Cu (space group Fm-3m) / revPBE / density of electronic states g(E) within roughly 0.2 eV on either side of the Fermi level: 0.309 states/eV per atom / mean Fermi velocity ⟨vF⟩: 10.84 10⁵ m/s / Hill shear modulus: 47.45 GPa / aggregate Young's modulus Y (VRH): 126.6 GPa / elastic constant C11: 160.2 GPa / elastic constant C12: 111.0 GPa [measured: shear modulus = 46 GPa (298 K, annealed), Young's modulus = 120 GPa (hard drawn), C11 = 166.1 GPa (fcc, single crystal, 298 K, adiabatic), C12 = 121 GPa (single crystal, 300 K)]
intermetallic Ag3Cu4Al3 (space group No. 156), (0001) biaxial strain, ε = +4.5% / r2SCAN / density of electronic states g(E) within roughly 0.2 eV on either side of the Fermi level: 0.257 states/eV per atom / mean biaxial stress (tension positive): 6.198 GPa
intermetallic Mo2Re2ZnAl (space group No. 8) / PBE / density of electronic states g(E) within roughly 0.2 eV on either side of the Fermi level: 0.557 states/eV per atom
intermetallic Ag3Cu3Sn2 (space group No. 6) / PBEsol / density of electronic states g(E) within roughly 0.2 eV on either side of the Fermi level: 0.278 states/eV per atom
WAlN2 (space group P3m1) / rSCAN / density of electronic states g(E) within roughly 0.2 eV on either side of the Fermi level: 0.653 states/eV per atom / mean Fermi velocity ⟨vF⟩: 2.427 10⁵ m/s
B2 RuTi (space group No. 221) / LDA / density of electronic states g(E) within roughly 0.2 eV on either side of the Fermi level: 0.263 states/eV per atom / mean Fermi velocity ⟨vF⟩: 7.079 10⁵ m/s
zinc-blende TaN / LDA / density of electronic states g(E) within roughly 0.2 eV on either side of the Fermi level: 0.600 states/eV per atom / mean Fermi velocity ⟨vF⟩: 4.052 10⁵ m/s
intermetallic Pt2Al3 (space group No. 164) / revPBE / density of electronic states g(E) within roughly 0.2 eV on either side of the Fermi level: 0.175 states/eV per atom
tungsten molybdenum telluride (WMoTe4), 2D sheet / WC / density of electronic states g(E) within roughly 0.2 eV on either side of the Fermi level: 0.217 states/eV per atom
AlInPSb (space group No. 160), (0001) biaxial strain, ε = +2% / SCAN / density of electronic states g(E) within roughly 0.2 eV on either side of the Fermi level: 0.026 states/eV per atom
rubidium gold gallium hydride (Rb2AuGaH6) (space group No. 225) / MS2 / density of electronic states g(E) within roughly 0.2 eV on either side of the Fermi level: 0.143 states/eV per atom
intermetallic Ta6AgAl (space group No. 200), (001) biaxial strain, ε = -0.75% / SCAN / density of electronic states g(E) within roughly 0.2 eV on either side of the Fermi level: 1.244 states/eV per atom